Relaxed structures from a DFT study of the Ga vacancy at the perfect screw dislocation in GaAs (F-43m)

They can include metastable forms and reference structures, such as a clean host or a free molecule. Learned potentials proposed many of the starting structures, and made any amorphous part.

The defect in the dipole's cell (As288Ga287, charge -3), relaxed in r2SCAN:
575
Lattice="21.2493 -19.6576 2.0034 20.655 19.6576 -2.0062 0 0 16.0337" pbc="T T T"
Ga 30.11 10.223 -0.982
As 27.779 9.457 -0.777
Ga 13.841 6.903 -0.674
As 13.842 9.356 -0.744
As 25.475 6.172 -0.572
Ga 16.158 10.187 -0.592
Ga 23.132 10.255 -0.577
As 16.154 12.639 -0.554
Ga 25.434 13.553 -0.603
As 18.516 6.123 -0.503
Ga 20.831 6.96 -0.489
As 20.816 9.417 -0.532
As 23.118 12.715 -0.513
Ga 18.461 13.479 -0.471
Ga 18.546 3.669 -0.358
As 18.436 15.932 -0.323
Ga 20.733 16.785 -0.296
Ga 33.78 0.315 0.007
Ga 23.281 0.433 -0.036
Ga 40.703 0.399 0.026
As 20.655 19.235 -0.033
As 27.868 -0.3 0.104
Ga 5.785 0.487 0.111
As 25.736 -3.613 0.402
Ga 14.12 -2.953 0.382
As 5.686 2.928 0.384
Ga 35.982 3.614 0.425
Ga 28.073 -2.746 0.525
Ga 30.034 0.796 0.527
As 33.703 2.751 0.6
Ga 8 3.708 0.618
As 11.85 -3.881 0.691
As 8.008 6.173 0.732
As 30.405 -6.908 0.846
Ga 11.809 -6.299 0.77
Ga 31.301 6.941 0.897
As 10.336 9.417 0.983
As 31.295 9.406 0.973
As 9.459 -6.974 1.112
Ga 10.329 6.958 1.063
Ga 32.711 -6.088 1.226
As 28.944 6.282 1.196
Ga 12.669 10.189 1.216
As 32.667 -3.62 1.342
As 12.726 2.789 1.332
Ga 28.984 3.867 1.288
Ga 26.622 10.268 1.276
As 15.02 6.092 1.375
Ga 24.313 6.99 1.441
As 17.329 9.378 1.427
As 24.299 9.45 1.412
As 26.618 12.735 1.354
Ga 14.983 13.459 1.441
Ga 7.04 -2.767 1.524
Ga 15.033 3.636 1.523
As 21.995 6.151 1.522
Ga 17.337 6.923 1.478
Ga 19.642 10.216 1.474
As 19.629 12.67 1.525
Ga 21.937 13.513 1.518
As 4.741 -3.642 1.578
Ga 35.002 -2.911 1.609
As 26.681 2.915 1.595
As 10.71 -0.566 1.66
As 19.711 2.849 1.683
Ga 22.021 3.692 1.667
As 21.902 15.966 1.676
Ga 12.944 0.373 1.919
As 17.499 -0.452 2.026
As 34.916 -0.478 2.015
As 24.394 -0.376 2.03
Ga 2.275 0.439 2.002
Ga 19.797 0.401 1.972
Ga 37.212 0.368 2.047
As 6.958 -0.33 2.093
Ga 26.704 0.44 2.097
As 19.998 -16.806 2.292
Ga 22.298 -15.952 2.307
As 22.203 -3.682 2.291
Ga 17.569 -2.904 2.275
Ga 24.512 -2.82 2.34
As 22.28 -13.496 2.443
As 19.922 -6.983 2.442
Ga 22.234 -6.134 2.446
As 15.266 -3.751 2.404
As 37.163 2.816 2.39
Ga 4.528 3.737 2.405
Ga 17.619 -12.741 2.491
Ga 24.59 -12.652 2.516
As 17.618 -10.281 2.542
As 24.594 -10.194 2.547
Ga 19.93 -9.439 2.491
Ga 15.276 -6.206 2.538
As 15.312 -13.578 2.588
As 26.916 -6.884 2.609
Ga 10.609 -2.914 2.612
Ga 26.907 -9.336 2.678
As 29.267 -3.575 2.654
As 9.174 3.018 2.72
Ga 32.394 3.535 2.679
Ga 12.964 -9.481 2.756
As 12.967 -7.028 2.771
Ga 29.245 -6.036 2.79
As 32.457 6.033 2.82
As 30.143 2.554 2.944
Ga 30.114 10.235 3.031
Ga 9.074 0.613 3.067
As 11.523 6.115 3.137
As 33.923 -7.025 3.207
Ga 8.289 -6.105 3.182
Ga 11.523 3.65 3.23
Ga 13.846 6.918 3.338
Ga 27.789 7 3.26
As 13.838 9.372 3.267
As 27.783 9.46 3.258
As 8.313 -3.631 3.358
Ga 31.555 -2.702 3.402
As 25.466 6.186 3.441
Ga 16.157 10.19 3.416
Ga 23.126 10.249 3.435
Ga 25.429 13.544 3.4
As 18.506 6.111 3.507
Ga 20.823 6.952 3.519
As 20.811 9.41 3.478
As 16.152 12.642 3.454
As 23.115 12.706 3.496
Ga 18.46 13.482 3.54
As 36.22 -3.751 3.583
Ga 3.544 -2.834 3.644
As 16.217 2.813 3.59
Ga 25.491 3.723 3.57
Ga 38.515 -2.907 3.703
As 23.177 2.884 3.692
Ga 18.533 3.654 3.654
As 18.434 15.935 3.688
Ga 20.729 16.789 3.717
As 38.471 -0.456 3.97
As 3.387 -0.393 3.987
As 20.942 -0.427 4.003
As 28.08 -0.262 4.041
Ga 16.264 0.373 3.971
Ga 23.222 0.429 3.979
Ga 40.751 0.4 4.012
As 20.648 19.238 3.999
As 13.933 -0.48 4.071
Ga 33.759 0.3 4.126
Ga 5.652 0.443 4.073
As 23.476 -16.769 4.286
Ga 18.811 -16.003 4.332
As 18.728 -3.73 4.295
Ga 21.031 -2.877 4.265
Ga 18.752 -6.185 4.44
As 25.679 -3.649 4.401
Ga 14.075 -2.926 4.39
As 31.426 -0.367 4.431
As 5.707 2.912 4.393
As 18.796 -13.544 4.474
As 25.759 -13.467 4.527
Ga 21.103 -12.699 4.457
As 21.098 -10.243 4.498
Ga 23.412 -9.398 4.534
As 16.443 -7.03 4.528
As 23.403 -6.946 4.476
Ga 27.949 -2.675 4.459
Ga 35.943 3.616 4.45
Ga 14.114 -12.797 4.637
Ga 16.441 -9.489 4.563
Ga 25.718 -6.093 4.568
As 33.649 2.768 4.609
Ga 28.073 -12.639 4.698
As 14.132 -10.333 4.708
As 28.077 -10.189 4.705
As 11.741 -3.663 4.678
Ga 7.994 3.841 4.678
Ga 11.756 -6.152 4.772
As 7.986 6.262 4.756
Ga 30.405 -9.397 4.935
As 30.413 -6.948 4.851
Ga 31.266 6.88 4.872
As 10.339 9.42 4.994
As 31.279 9.36 4.97
As 9.45 -6.953 5.13
Ga 29.006 3.46 5.089
As 28.972 6.013 5.145
Ga 10.333 6.968 5.07
Ga 32.764 -6.255 5.193
Ga 12.671 10.186 5.247
As 32.801 -3.843 5.252
Ga 26.609 10.28 5.285
As 12.72 2.739 5.373
As 15.013 6.077 5.387
As 17.325 9.374 5.436
As 24.293 9.446 5.425
As 26.601 12.736 5.369
Ga 7.059 -2.81 5.499
Ga 15.03 3.613 5.544
As 21.988 6.152 5.534
Ga 17.332 6.916 5.489
Ga 24.303 6.985 5.45
Ga 19.641 10.214 5.483
As 19.632 12.671 5.534
Ga 14.985 13.447 5.457
Ga 21.943 13.517 5.526
As 4.747 -3.658 5.58
Ga 35.067 -2.948 5.608
As 26.638 2.855 5.558
Ga 9.039 0.561 5.674
As 19.707 2.848 5.694
Ga 22.017 3.694 5.674
As 21.912 15.973 5.683
Ga 26.657 0.382 5.838
As 17.49 -0.463 5.978
As 35.125 -0.505 5.957
As 6.831 -0.387 6.025
As 24.355 -0.405 6.018
Ga 19.776 0.397 5.958
Ga 37.36 0.369 6.026
Ga 12.85 0.333 6.136
Ga 2.28 0.439 6.051
As 20.004 -16.809 6.297
Ga 22.302 -15.96 6.311
As 22.186 -3.696 6.309
Ga 17.555 -2.912 6.272
Ga 24.49 -2.841 6.343
As 15.254 -3.765 6.386
As 37.178 2.807 6.382
Ga 4.526 3.734 6.389
As 22.283 -13.504 6.45
Ga 17.612 -12.743 6.501
Ga 24.592 -12.658 6.526
Ga 19.924 -9.444 6.503
As 19.914 -6.99 6.457
Ga 15.267 -6.223 6.533
Ga 22.226 -6.146 6.458
As 15.304 -13.578 6.608
As 17.612 -10.284 6.555
As 24.586 -10.207 6.553
As 26.899 -6.925 6.609
As 29.218 -3.65 6.583
Ga 12.946 -9.505 6.727
Ga 26.905 -9.375 6.682
As 12.95 -7.042 6.717
As 9.168 2.876 6.654
Ga 32.425 3.592 6.732
Ga 29.223 -6.091 6.785
Ga 10.607 -3.012 6.825
As 32.449 6.073 6.83
As 31.678 -0.635 6.937
Ga 30.106 10.207 7.024
As 10.694 -0.586 7.086
As 11.506 6.112 7.143
Ga 8.268 -6.113 7.203
Ga 31.57 -3.047 7.166
As 30.101 2.823 7.199
Ga 11.479 3.65 7.208
Ga 27.803 6.937 7.167
As 27.785 9.409 7.222
As 33.922 -7.032 7.253
Ga 13.839 6.903 7.348
As 13.839 9.356 7.283
As 8.27 -3.653 7.399
As 25.476 6.157 7.432
Ga 16.156 10.182 7.428
Ga 23.128 10.256 7.444
Ga 25.431 13.555 7.417
As 18.514 6.122 7.519
Ga 20.828 6.959 7.531
As 20.813 9.417 7.49
As 16.152 12.634 7.468
As 23.116 12.715 7.509
Ga 18.46 13.477 7.549
As 36.228 -3.765 7.609
Ga 3.559 -2.826 7.648
As 16.242 2.817 7.61
Ga 25.512 3.695 7.568
Ga 38.517 -2.911 7.72
As 23.185 2.878 7.694
Ga 18.545 3.668 7.667
As 18.437 15.929 7.699
Ga 20.733 16.784 7.724
Ga 33.802 0.283 7.906
As 38.458 -0.464 8.018
As 3.487 -0.381 8.008
As 20.911 -0.425 8.012
As 27.736 -0.417 7.955
Ga 16.428 0.38 7.981
Ga 23.207 0.427 7.977
Ga 40.729 0.398 8.042
As 20.655 19.234 7.994
As 14.185 -0.503 8.062
Ga 5.787 0.486 8.131
Ga 29.962 0.534 8.225
As 23.472 -16.767 8.3
Ga 18.818 -15.997 8.336
As 18.712 -3.725 8.304
Ga 21.017 -2.874 8.276
Ga 18.742 -6.181 8.45
As 25.688 -3.662 8.401
Ga 14.118 -2.956 8.401
As 5.687 2.928 8.402
Ga 35.954 3.588 8.445
As 18.799 -13.542 8.479
As 25.761 -13.469 8.54
Ga 21.106 -12.7 8.462
As 21.1 -10.245 8.505
Ga 23.413 -9.402 8.543
As 16.43 -7.021 8.539
As 23.402 -6.951 8.485
Ga 28.013 -2.819 8.492
Ga 14.111 -12.767 8.648
Ga 16.433 -9.481 8.573
Ga 25.719 -6.107 8.572
As 33.653 2.718 8.604
Ga 8.001 3.707 8.638
Ga 28.068 -12.623 8.743
As 14.115 -10.297 8.717
As 28.074 -10.179 8.732
As 11.848 -3.887 8.709
Ga 11.805 -6.306 8.786
As 8.008 6.172 8.753
Ga 30.408 -9.399 8.95
As 30.405 -6.948 8.859
Ga 31.291 6.93 8.897
As 10.334 9.416 9.009
As 31.289 9.397 8.985
As 9.456 -6.987 9.126
Ga 10.328 6.958 9.085
Ga 32.731 -6.183 9.209
Ga 28.969 3.789 9.213
As 28.946 6.222 9.181
Ga 12.665 10.198 9.245
As 32.73 -3.738 9.263
Ga 26.629 10.25 9.272
As 12.726 2.789 9.353
As 15.017 6.097 9.399
Ga 24.322 6.979 9.449
As 24.304 9.441 9.425
As 26.621 12.721 9.362
Ga 7.039 -2.768 9.543
Ga 15.032 3.639 9.546
As 22.001 6.148 9.54
Ga 17.336 6.925 9.499
As 17.325 9.38 9.45
Ga 19.639 10.217 9.494
As 19.624 12.672 9.548
Ga 14.975 13.461 9.458
Ga 21.933 13.514 9.538
As 4.739 -3.641 9.6
Ga 35.035 -2.933 9.601
As 26.674 2.885 9.574
As 10.711 -0.568 9.68
As 19.72 2.848 9.706
Ga 22.032 3.689 9.685
As 21.897 15.967 9.7
Ga 12.944 0.373 9.94
Ga 26.639 0.413 9.945
As 34.911 -0.498 9.954
As 24.35 -0.398 10.019
Ga 2.275 0.44 10.024
Ga 19.799 0.4 10.012
Ga 37.214 0.353 10.025
As 17.501 -0.453 10.055
As 6.957 -0.331 10.114
As 20 -16.808 10.308
Ga 22.299 -15.953 10.324
As 22.198 -3.691 10.31
Ga 17.568 -2.905 10.299
Ga 24.509 -2.838 10.35
As 15.265 -3.753 10.424
As 37.157 2.801 10.399
Ga 4.529 3.739 10.424
As 22.279 -13.498 10.461
Ga 17.61 -12.753 10.507
Ga 24.589 -12.656 10.534
Ga 19.924 -9.446 10.508
As 19.917 -6.989 10.46
Ga 22.23 -6.142 10.464
As 15.299 -13.596 10.603
As 17.612 -10.29 10.558
As 24.589 -10.201 10.564
As 26.908 -6.901 10.621
Ga 15.273 -6.209 10.557
As 29.265 -3.624 10.609
Ga 10.61 -2.917 10.629
Ga 26.902 -9.349 10.696
Ga 30.126 0.565 10.728
As 9.174 3.019 10.74
Ga 32.474 3.621 10.74
Ga 12.96 -9.487 10.771
As 12.964 -7.032 10.788
Ga 29.239 -6.073 10.798
As 32.478 6.094 10.838
Ga 30.117 10.236 11.041
Ga 9.075 0.612 11.085
As 33.91 -7.013 11.248
Ga 8.289 -6.111 11.194
Ga 31.592 -2.841 11.229
As 30.135 2.972 11.176
Ga 11.523 3.652 11.25
As 11.522 6.119 11.158
Ga 27.796 6.995 11.246
As 13.831 9.389 11.297
As 27.788 9.455 11.258
As 8.313 -3.636 11.374
Ga 13.842 6.93 11.361
Ga 16.153 10.199 11.437
Ga 23.131 10.244 11.448
Ga 25.431 13.538 11.409
As 18.51 6.112 11.525
As 25.48 6.174 11.45
Ga 20.828 6.951 11.535
As 20.814 9.409 11.493
As 16.14 12.652 11.478
As 23.117 12.703 11.51
As 36.206 -3.75 11.607
As 16.222 2.813 11.608
Ga 25.518 3.711 11.572
Ga 18.45 13.488 11.56
Ga 38.503 -2.906 11.721
Ga 3.54 -2.833 11.664
As 23.203 2.881 11.71
Ga 18.539 3.655 11.673
As 18.417 15.942 11.712
Ga 20.716 16.791 11.737
As 27.977 -0.293 11.913
As 38.438 -0.457 11.984
As 3.384 -0.392 12.009
As 20.985 -0.42 12.036
Ga 16.266 0.374 11.995
Ga 23.282 0.431 12.021
Ga 40.727 0.398 12.029
As 20.63 19.24 12.017
As 13.935 -0.48 12.092
Ga 33.774 0.285 12.072
Ga 5.65 0.444 12.094
As 31.566 -0.641 12.2
As 23.478 -16.767 12.304
Ga 18.806 -16.006 12.344
As 18.742 -3.723 12.315
Ga 21.049 -2.87 12.29
As 25.72 -3.62 12.41
Ga 14.076 -2.925 12.409
As 5.707 2.914 12.412
As 18.794 -13.546 12.489
As 25.761 -13.464 12.545
Ga 21.104 -12.696 12.474
As 21.103 -10.238 12.515
As 16.451 -7.021 12.546
As 23.416 -6.931 12.493
Ga 18.761 -6.178 12.459
Ga 28.038 -2.723 12.465
Ga 35.952 3.604 12.469
Ga 16.452 -9.478 12.581
Ga 23.418 -9.388 12.551
Ga 25.736 -6.074 12.582
As 33.659 2.743 12.64
Ga 14.139 -12.771 12.655
Ga 28.074 -12.633 12.717
As 14.143 -10.314 12.726
As 28.078 -10.182 12.724
As 11.743 -3.663 12.696
Ga 7.995 3.845 12.697
Ga 11.757 -6.151 12.788
As 7.987 6.267 12.774
As 30.413 -6.928 12.875
Ga 31.295 6.927 12.91
Ga 30.404 -9.38 12.957
As 10.337 9.436 13.015
As 31.291 9.395 12.991
As 9.451 -6.953 13.144
Ga 10.333 6.979 13.089
Ga 32.755 -6.194 13.239
As 28.969 6.16 13.208
As 32.748 -3.776 13.294
Ga 28.988 3.687 13.276
Ga 12.661 10.223 13.275
Ga 26.612 10.279 13.293
As 12.72 2.74 13.389
As 15.015 6.078 13.4
As 24.299 9.441 13.437
As 26.603 12.734 13.379
Ga 7.059 -2.811 13.514
As 21.996 6.15 13.548
Ga 17.334 6.919 13.503
Ga 24.313 6.979 13.465
As 17.327 9.377 13.451
Ga 19.643 10.216 13.497
As 19.632 12.674 13.547
Ga 14.971 13.468 13.481
Ga 21.943 13.517 13.539
As 4.748 -3.662 13.594
Ga 35.033 -2.93 13.626
As 26.67 2.925 13.603
Ga 15.031 3.614 13.558
Ga 9.038 0.562 13.691
As 19.72 2.849 13.708
Ga 22.032 3.693 13.691
As 21.911 15.974 13.696
Ga 26.85 0.488 13.946
As 17.508 -0.458 13.996
As 35.048 -0.493 14.001
As 6.831 -0.388 14.042
As 24.506 -0.365 14.044
Ga 19.8 0.398 13.981
Ga 37.302 0.354 14.045
Ga 2.267 0.44 14.068
Ga 12.848 0.333 14.152
As 20.001 -16.809 14.31
Ga 22.3 -15.957 14.326
As 22.23 -3.669 14.327
Ga 17.564 -2.906 14.29
As 15.262 -3.758 14.402
Ga 24.548 -2.81 14.37
As 37.186 2.803 14.4
Ga 4.524 3.738 14.405
As 22.285 -13.499 14.467
Ga 17.617 -12.742 14.519
Ga 24.595 -12.648 14.543
Ga 19.933 -9.434 14.52
As 19.932 -6.976 14.473
Ga 22.247 -6.125 14.476
As 15.309 -13.583 14.624
As 17.621 -10.279 14.572
As 24.594 -10.193 14.571
As 26.914 -6.894 14.628
Ga 15.275 -6.213 14.551
As 29.247 -3.575 14.624
Ga 12.96 -9.485 14.746
Ga 26.912 -9.351 14.699
As 12.958 -7.027 14.735
As 9.168 2.877 14.67
Ga 29.235 -6.033 14.802
Ga 10.607 -3.013 14.841
Ga 32.455 3.617 14.776
As 32.472 6.098 14.856
As 10.694 -0.587 15.1
Ga 8.27 -6.113 15.217
Ga 31.576 -2.83 15.237
Ga 11.478 3.651 15.222
As 11.507 6.113 15.157
Ga 27.785 7.003 15.233
As 33.9 -6.984 15.299
As 31.617 -0.394 15.256
As 30.123 2.969 15.292
As 8.271 -3.653 15.414
As 36.195 -3.744 15.637
As 16.243 2.817 15.62
Ga 25.512 3.711 15.629
Ga 38.49 -2.901 15.746
Ga 3.559 -2.828 15.661
As 23.192 2.884 15.716
As 38.422 -0.455 16.044
As 3.484 -0.382 16.019
As 20.963 -0.413 16.024
Ga 16.428 0.381 15.99
As 14.185 -0.502 16.075
As 23.469 -16.764 16.316
As 18.728 -3.715 16.317
Ga 21.036 -2.863 16.288
Ga 18.821 -15.996 16.35
As 18.804 -13.539 16.497
Ga 21.111 -12.692 16.479
As 21.11 -10.235 16.522
As 23.423 -6.928 16.504
Ga 18.753 -6.171 16.465
As 25.763 -13.463 16.555
Ga 16.444 -9.47 16.589
Ga 23.423 -9.384 16.561
As 16.441 -7.011 16.554
Ga 25.741 -6.068 16.593
Ga 14.129 -12.749 16.665
As 14.127 -10.282 16.734
As 28.078 -10.163 16.748
Ga 28.07 -12.612 16.759
Ga 30.409 -9.368 16.966
